Calculated properties

## single Na adatom on bare α-quartz SiO2(0001), closed by siloxane bridges
transition-state theory on rev-vdW-DF2 results
remark: the same calculation in r2SCAN+rVV10 missed its lab check on barriers; the search for paths was incomplete; a saddle lies slightly off the traced path; the prefactor is assumed, and may be tenfold off
hop frequency per pathway in the second easiest direction at 25 °C: 2e+10 s⁻¹
hop frequency per pathway in the second easiest direction at 100 °C: 7.8e+10 s⁻¹
hop frequency per pathway in the second easiest direction at 250 °C: 4.1e+11 s⁻¹

## Ag adatom on Mo(211)
transition-state theory on r2SCAN+rVV10 results
remark: this method missed its lab check on barriers; the slab's magnetism may be an artefact
hop frequency per pathway in the second easiest direction at 25 °C: 0.0022 s⁻¹
hop frequency per pathway in the second easiest direction at 100 °C: 2.1 s⁻¹
hop frequency per pathway in the second easiest direction at 250 °C: 5400 s⁻¹
hop frequency per pathway in the second easiest direction at 400 °C: 410000 s⁻¹

## single In adatom on clean Si(100)-p(2×2) with buckled dimers
transition-state theory on PBEsol with r2SCAN+rVV10's prefactor results
remark: the same calculation in r2SCAN+rVV10 missed its lab check on barriers; the search for paths was incomplete; a saddle lies slightly off the traced path
hop frequency per pathway in the second easiest direction at 25 °C: 340000 s⁻¹
hop frequency per pathway in the second easiest direction at 100 °C: 8.1e+06 s⁻¹
hop frequency per pathway in the second easiest direction at 250 °C: 3.1e+08 s⁻¹
hop frequency per pathway in the second easiest direction at 400 °C: 2.3e+09 s⁻¹

## Mg adatom on W(100)
transition-state theory on RPBE with r2SCAN+rVV10's prefactor results
remark: the same calculation in r2SCAN+rVV10 missed its lab check on barriers
hop frequency per pathway in the second easiest direction at 25 °C: 370 s⁻¹
hop frequency per pathway in the second easiest direction at 100 °C: 43000 s⁻¹
hop frequency per pathway in the second easiest direction at 250 °C: 9.9e+06 s⁻¹
hop frequency per pathway in the second easiest direction at 400 °C: 2e+08 s⁻¹

## Zn/NiAl(110) (single adatom, bare surface)
transition-state theory on rev-vdW-DF2 with r2SCAN+rVV10's prefactor results
remark: the same calculation in r2SCAN+rVV10 missed its lab check on barriers
hop frequency per pathway in the second easiest direction at 25 °C: 110000 s⁻¹
hop frequency per pathway in the second easiest direction at 100 °C: 3.3e+06 s⁻¹
hop frequency per pathway in the second easiest direction at 250 °C: 1.7e+08 s⁻¹
hop frequency per pathway in the second easiest direction at 400 °C: 1.5e+09 s⁻¹

## lone Pd adatom on bare anatase TiO2(101)
transition-state theory on PBEsol with r2SCAN+rVV10's prefactor results
remark: the same calculation in r2SCAN+rVV10 missed its lab check on barriers
hop frequency per pathway in the second easiest direction at 25 °C: 42 s⁻¹
hop frequency per pathway in the second easiest direction at 100 °C: 7900 s⁻¹
hop frequency per pathway in the second easiest direction at 250 °C: 3.2e+06 s⁻¹
hop frequency per pathway in the second easiest direction at 400 °C: 8.8e+07 s⁻¹